Computed values

r²SCAN run on Ta_Cu substitutional defect at the (101) symmetric [010]-tilt grain boundary in θ-CuAl₂, substituting for Cu on the boundary plane, one solute atom per 0.92 nm² (remark: not checked against measurements; a lower structure of the clean boundary exists) finished: segregation energy from a substitutional site in bulk CuAl2 (negative if bound) = -0.41 eV